First-principles data

MACE-MPA-0 (machine-learned potential) run on AgNa2LiO2 [I4/mmm, no. 139] (remark: without LO-TO splitting) finished: highest zone-center phonon frequency = 731 cm⁻¹
r2SCAN run on CdHg4S3Te2 [Imm2] (remark: without LO-TO splitting) finished: highest zone-center phonon frequency = 243 cm⁻¹
r2SCAN+D3(BJ) run on Y2S2Se [R-3m, no. 166] (remark: without LO-TO splitting) finished: highest zone-center phonon frequency = 292 cm⁻¹
PET-OMat-S (machine-learned potential) run on Co3MnHf2 [R-3m, no. 166] (remark: without LO-TO splitting) finished: highest zone-center phonon frequency = 318 cm⁻¹